Calculated properties

At the DD-PBE0 on HSE06 geometries level, Ru incorporated on the Ga sublattice in wurtzite gallium nitride (P6_3mc) (charge 0, spin 1/2, about Cs symmetry, nucleus: Ga with 4 N at 1.94 to 1.95 Å, 3.17 Å from the atom with the most spin, mean of 2 alike) shows an e²qQ/h for ⁶⁹Ga of -3.56 MHz and a net spin within the atom's Voronoi cell of 0.000 electrons.

At the PBEsol on HSE06 geometries level, Mg incorporated on the Ga sublattice paired with Be incorporated on the Ga sublattice in monoclinic gallium oxide (charge -1, spin 1/2, on the Ga site with 4 O at a mean 1.84 Å and the Ga site with 6 O at a mean 2.00 Å, about C1 symmetry, nucleus: Ga with 4 O at 1.83 to 1.86 Å, 3.53 Å from the atom with the most spin) shows an e²qQ/h for ⁶⁹Ga of -17.9 MHz and a net spin within the atom's Voronoi cell of -0.001 electrons.